tetragonal Ni2RuFeY4 (I4/mmm, #139) / optB88-vdW (remark: doubtful: it includes the strain energy of another functional's geometry) / Y2RuNi–Y2FeNi mixing energy (P4/mmm endmembers as reference) -13.47 meV atom⁻¹